DFT results

| Formula | System | Method | Isotropic hyperfine interaction with the oxygen-17 nucleus [MHz] | Axial component of the ¹⁷O hyperfine tensor, (A∥ − A_iso)/2 [MHz] | ¹⁷O quadrupole coupling constant [MHz] | net unpaired spin inside the atomic Voronoi polyhedron [electrons] |
|---|---|---|---|---|---|---|
| corundum (alumina) | Y–Zr complex (YAl–ZrAl), charge -1, spin 1, about C1 symmetry, nucleus: O with 2 Al at 1.73 to 1.81 Å, 1 Y at 2.10 Å and 1 Zr at 2.14 Å, 2.14 Å from the atom with the most spin | PBEsol on HSE06 geometries | 3.52 | 1.36 | -2.43 | 0.086 |